Simulation summary

Q: What does rev-vdW-DF2 give for the reaction Rh(EtCp)(CO)2* → Rh(CO)2* + (EtCp)* on Rh(111) (remark: this method puts whole depositions too far uphill)?
A: The reaction energy (each species adsorbed separately) is -0.74 eV.

Task: estimate the r2SCAN+rVV10 result for the reaction Hf(NMe2)4 → C8H23HfN4* + H* (by C-H scission; Hf(NMe2)4 = tetrakis(dimethylamido)hafnium) at a full inhibitor layer of butanal (bound by butanal → C4H7O* + ½ H2; 5.9 per nm²) on bare Mo(110) (1.54 nm² cell) (remark: not checked against measurements; a product has no bond to the surface, and might desorb).
Answer: reaction energy (from the separated reactants to the adsorbed products) 0.53 eV

Q: What does rev-vdW-DF2 give for C–N bond cleavage in chemisorbed CN, leaving C and N adatoms on Ru(10-11) (remark: not checked against measurements)?
A: The reaction energy (each species adsorbed separately) is -0.94 eV.

Task: estimate the r2SCAN+rVV10//rev-vdW-DF2 result for the elementary step SiH4* + Cl* → SiH3* + HCl* on Cu(111) (remark: not checked against measurements).
Answer: reaction energy (each species adsorbed separately) 0.99 eV

Q: What does rev-vdW-DF2 give for Ti(CH3)I3(ads) → TiI3(ads) + CH3(ads) on γ-TiAl(110) with Al termination (remark: this method puts whole depositions too far uphill)?
A: The reaction energy (each species adsorbed separately) is 0.19 eV.

Task: estimate the r2SCAN+rVV10 result for the reaction HfCp(NMe2)3 → Hf(C5H5)(NMe2)2* + NMe2* (opening one of the surface's Si-O bonds; HfCp(NMe2)3 = (cyclopentadienyl)tris(dimethylamido)hafnium) on non-crystalline SiO2 with an areal fluorine density of 4.1 atoms nm⁻² (surface cell area 1.45 nm²) (remark: not checked against measurements; one patch of a glass that a learned potential made; the slab has a lower form).
Answer: reaction energy (from the separated reactants to the adsorbed products) -1.59 eV